Computed values

Formula & System & Theory & Remark & Initial-state O 1s core-level shift (CLS) from the mean O binding energy in the defect-free film [eV] & Initial-state oxygen 1s core-electron binding energy minus that of the same atom without the defect [eV] \\
\hline
a-InGaZnO$_{4}$ (cooling rate 270 K/ps) & O atom (bonded to 1 In, 1 Ga and 1 Zn; 3.48 Å from the defect) at an O vacancy with one H 4.0 Å away (charge -1; as H on metal; the missing O was bonded to 2 In and 1 Ga; the metals nearest to the vacant site are Zn at 1.7 Å, In at 2.0 Å, In at 2.5 Å, Zn at 3.0 Å and Ga at 3.5 Å) & DFT-r2SCAN & not checked against measurements; a learned potential made the glass; it may ionize in a larger cell; metals trap two of the electrons, and in HSE06 such forms are almost never as stable as charge +1; without the cell's charged background, about 0.2 eV higher per unit of positive charge; with the core hole its sign may differ & 0.11 & 0.08 \\